First-principles data

clean Co(0001) surface, surface Co atom (bonded to 9 Co, and to S of the adsorbate; 0.1 Å above the adsorbate-free surface's top heavy atom; one of 2 alike) beside intact adsorbed PhSH, coverage 1.19 per nm²; r²SCAN on r²SCAN+rVV10 geometries (remark: at best metastable, as a reacted form is lower); ground-state QTAIM charge of Co 0.04 e; Q_Bader of Co (final state, incl. core-hole charge) -0.05 e; local spin moment ms(Co) in the ground state 1.70 Bohr magnetons; μ_spin(Co) with the core hole 0.45 Bohr magnetons
MoSi2 (I4/mmm), cleavage through a sheet of Co on Mo sites in the (001) plane, C11b structure, 2.44 Co per nm² or 1 per 4 primitive cells of the plane, neutral cell, cut between atomic planes 1.33 Å apart, with Si outermost on both sides, with Co on the relaxed surface after cleaving; r2SCAN; Bader charge on Co -0.63 e; shortest Co-Si interatomic distance 2.232 Å; height of cobalt relative to the outermost substrate atom -1.60 Å
interstitial Co in amorphous Nb2O5, charge 0, mean over cells; r2SCAN (remark: a learned potential made the glass; charge or spin leaves the guest in some cells; an electronic state is unsure); Co Bader charge, transition-state configuration of migration 0.98 e; total spin magnetic moment at the top of the migration barrier 2 Bohr magnetons; distance from Co to its nearest atom at the transition state of migration 1.93 Å; distortion energy of the amorphous matrix at the saddle point for migration 1.21 eV
Pd2Si (P-62m), Co migration by the vacancy mechanism, on Pd's site, paired with a vacancy of Pd; r2SCAN; QTAIM charge of Co in the ground-state configuration -0.25 e; magnetic moment of the cobalt atom in the minimum-energy configuration 0 Bohr magnetons; relaxation volume Ω_rel of the lowest-energy state -11.1 Å³; shortest Co-Si distance in the lowest-energy state 2.27 Å; shortest Co-Pd distance in the lowest-energy state 2.75 Å
Nb (Im-3m, cubic), cobalt on a niobium site at a coherent twin boundary (CTB) on (112), after sliding sideways from the ideal structure; r2SCAN; net atomic charge of Co from Bader analysis, site nearest the fault plane -0.88 e; nearest-neighbor distance of Co on the site nearest the fault plane 2.709 Å; Bader charge of Co far from the fault -0.89 e; dNN(Co) far from the fault 2.777 Å; relaxation volume far from the fault -7.3 Å³
densified a-SiO2 with one extra Co atom, charge +2, mean over cells' lowest sites; r2SCAN (remark: the glass is a bond-switching model); Bader charge of Co 1.43 e; total spin moment of the cell 3 Bohr magnetons
interstitial Co in amorphous Ge2As3Se5, charge -1, mean over cells' lowest sites; r2SCAN (remark: a learned potential made the glass; the guest binds to a flaw of the glass in some cells); Bader charge of Co 0.52 e; total spin moment of the cell 2 Bohr magnetons
bare Al(111), Co atom (in C11H10Co2O5; bonded to 5 C, and to Al of the surface) of the adsorbed product of the step CCTBA → CO* + C11H10Co2O5* (CCTBA dissociates at its Co-C bond), coverage 0.91 per nm²; r²SCAN on r²SCAN+rVV10 geometries (remark: the product may have lower forms); ground-state QTAIM charge of Co 0.40 e; Q_Bader of Co (final state, incl. core-hole charge) 0.32 e; core-hole-induced increase in the adsorbate's Bader electron count (overestimates CT) 0.79